Simulation summary

* the gas-phase ligand exchange Hf(N(CH3)2)3Cp + SiH2Cl2 → Hf(N(CH3)2)2CpCl + SiH2ClN(CH3)2: PBE0-D3(BJ)//ωB97X-D3(BJ) (remark: not checked against measurements) activation enthalpy ΔH‡ at 298 K for the singlet pathway from isolated reactants -1.6 kJ mol⁻¹
* atomic I adsorbed on Al/Cu-terminated θ-CuAl2(101): r²SCAN+rVV10//rev-vdW-DF2 (remark: the same calculation in rev-vdW-DF2 missed its lab check on binding energies) Gibbs free energy change on adsorption (harmonic) at 200 °C and 10 Pa -2.03 eV, Gibbs free energy change on adsorption (harmonic) at 300 °C and 10 Pa -1.82 eV, Gibbs free energy change on adsorption (harmonic) at 400 °C and 10 Pa -1.62 eV
* amorphous In-Ga-Zn-O (In:Ga:Zn = 3:1:1), In atom (bonded to 6 O; 3.48 Å from the defect) at an O vacancy (charge +2; the missing O was bonded to 3 In and 1 Zn; nearest metals In at 2.5 Å, In at 2.6 Å, Zn at 2.7 Å, In at 2.9 Å and In at 3.4 Å): LAK on r²SCAN geometries (remark: such values missed their lab check, which had only other elements; a learned potential made the glass; the sign means little, as η is near 1) C_Q (e²qQ/h) of ¹¹⁵In -145 MHz
* zirconium (P6$_3$/mmc, hexagonal), C–vacancy complex, C at a site neighboring 6 Zr: DFT-r2SCAN (remark: not checked against measurements; a site further from the vacancy may bind it more) interstitial C–vacancy binding energy without zero-point correction (positive = attractive) -0.06 eV, E$_b$ of interstitial C to the vacancy (with ZPE, E$_b$ > 0 for attraction) -0.06 eV
* 2-atom Re nucleus on a substrate-free MoS$_2$ monolayer with one S vacancy for every 16 top S sites, no chemical reaction with the support: DFT-PBEsol (remark: the same calculation in r2SCAN+rVV10 missed its lab check; only one of the forms has an atom in the vacancy; rests on an intact structure that is metastable against reacting with the surface; the flat form isn't level) energy of the non-flat (heaped or upright) geometry referenced to the flat-lying geometry 3.20 eV
* amorphous In-Ga oxide (In:Ga = 1:2), Ga atom (bonded to 4 O; 3.79 Å from the defect) at an O vacancy (charge 0; the missing O was bonded to 2 In and 2 Ga; nearest metals Ga at 1.5 Å, In at 1.8 Å, In at 2.2 Å, Ga at 2.5 Å and Ga at 3.7 Å): LAK on r²SCAN geometries (remark: such values missed their lab check; a learned potential made the glass; the sign means little, as η is near 1) ⁷¹Ga C_Q 14.9 MHz
* a single Ir adatom at an A step (with a square microfacet) of Au(111): transition-state theory on RPBE with r²SCAN+rVV10's prefactor (remark: the same calculation in r2SCAN+rVV10 missed its lab check on barriers; the adatom is metastable, as it's lower once it enters or rearranges the surface) periphery-diffusion hopping rate per path along the foot of the step at 25 °C 0.041 s⁻¹, periphery-diffusion hopping rate per path along the foot of the step at 100 °C 25 s⁻¹, periphery-diffusion hopping rate per path along the foot of the step at 250 °C 38000 s⁻¹, periphery-diffusion hopping rate per path along the foot of the step at 400 °C 2.2e+06 s⁻¹
* the gas-phase ligand exchange SnH3Cl + BH3 → SnH4 + BH2Cl: PW6B95-D3(BJ)//ωB97X-D3(BJ) (remark: not checked against measurements) activation enthalpy ΔH‡ at 298 K for the singlet pathway from isolated reactants -7.1 kJ mol⁻¹
* indium gallium zinc oxide, knocked-on oxygen atom, layered Ga/Zn-ordered phase, axes b < a < c, first shell 1 Ga and 3 In, N = 182, 0 K, initial velocity along [1 -0.25 -0.31], 65° from the nearest neighbour bond, O atom 4.5 Å along the track at 0.7 Å impact parameter, one trajectory, recoil energy 13.1 eV: r²SCAN molecular dynamics (remark: may be off, as a trajectory didn't conserve energy well; may depend on the k-points and the cell's size) potential energy relative to the perfect crystal at 2.68 fs 0.44 eV, potential energy relative to the perfect crystal at 4.48 fs 1.01 eV, potential energy relative to the perfect crystal at 6.29 fs 1.65 eV, potential energy relative to the perfect crystal at 8.14 fs 2.34 eV, potential energy relative to the perfect crystal at 13.02 fs 4.45 eV, potential energy relative to the perfect crystal at 18.48 fs 6.66 eV
* bare amorphous Al$_2$O$_3$ substrate, C atom (in CH3; bonded to 3 H, and to Al of the surface) of reacted GaMe3 (split into C2H6Ga (on O) and CH3 (on Al)), coverage 0.90 × 10¹⁴ cm⁻²: r²SCAN+rVV10 (remark: one small patch, and a learned potential made the glass; other products may be lower) shortest C–H bond 1.09 Å, longest C–H bond 1.10 Å, interatomic distance of the C-Al bond (adsorbate to substrate) 1.95 Å, height relative to the topmost heavy atom of the surface before adsorption 1.6 Å
* Mg$_3$CdTe$_4$ (P$\bar{4}$3m, cubic), Ir-for-Mg substitution ($\mathrm{Ir_{Mg}}$), alloy with ordered site occupancies, growth conditions best suited to forming the defect, μ_Ir − μ_Ir(elemental) = 0 eV, μ_Mg − μ_Mg(elemental) = -1.54 eV: r²SCAN+rVV10 with HSE06 band edges (remark: not checked against measurements) E$_{form}$ at the VBM (q = +2) 1.58 eV, E$_{form}$ at the VBM (q = +1) 1.94 eV, E$_{form}$ at the VBM (q = 0) 2.81 eV, E$_{form}$ at the VBM (q = -1) 4.89 eV, E$_{form}$ at the VBM (q = -2) 8.02 eV, defect formation energy at mid-gap 2.81 eV
* β-ZrF4(-111), ligand transfer F* + Zn(CH3)2 → CH3* + ZnF(CH3), which hands CH3 to a top Zr atom (originally bonded to 6 F), 1.80 nm² cell: transition-state theory on rev-vdW-DF2//r²SCAN+rVV10 (remark: r2SCAN+rVV10 missed its lab check on barriers; the products lie above the transition state) log10 of the rate per empty site in s⁻¹ for gas-phase reactant at 1 Torr crossing the barrier at 150 °C -5.1, log10 of the rate per empty site in s⁻¹ for gas-phase reactant at 1 Torr crossing the barrier at 250 °C -3.9, log10 of the rate per empty site in s⁻¹ for gas-phase reactant at 1 Torr crossing the barrier at 350 °C -3.0, log10 k (k in s⁻¹) at 150 °C, starting from the adsorbed state 1.6, log10 k (k in s⁻¹) at 250 °C, starting from the adsorbed state 3.5, log10 k (k in s⁻¹) at 350 °C, starting from the adsorbed state 4.8